Calculated properties

Within r²SCAN, NbTaC2 [#99] is found to have a N(E) within ~0.4 eV of EF of 0.303 states/eV per atom.

Within r²SCAN, BaCaSi4 [#164] is found to have a N(E) within ~0.2 eV of EF of 0.215 states/eV per atom, a direction-averaged Drude plasma frequency of 3.115 eV, a ħω_p,ab of 3.389 eV, a c-axis unscreened plasma energy of 2.476 eV, a ρ0λ averaged over transport directions of 34.32 10⁻¹⁶ Ω m² and a basal-plane ρλ of 30.21 10⁻¹⁶ Ω m².

CaSnF6 [#149] (at 4 GPa) was studied in r²SCAN, where its a equals 4.983 angstrom, its length of lattice vector c equals 5.118 angstrom, its D_calc equals 4.115 g/cm³, its average nearest-neighbor distance equals 1.995 angstrom, its shortest F–X distance (X in the first shell) equals 1.963 angstrom and its first-shell F bond distance (max.) equals 1.963 angstrom.

SrZnO2 [#63] was studied in rigid-ion Morse (force field) (remark: doubtful: the cell is unstable against strain in DFT), where its polycrystalline shear modulus in the Voigt-Reuss-Hill approximation equals 30.76 GPa, its isotropic Young's modulus in the Voigt–Reuss–Hill (VRH) scheme equals 83.51 GPa, its Poisson's ratio (Voigt–Reuss–Hill average) equals 0.357, its longitudinal wave velocity of the polycrystalline aggregate equals 5.015 km/s, its speed of sound (shear waves, polycrystal) equals 2.364 km/s and its θD from elastic constants equals 329.0 K.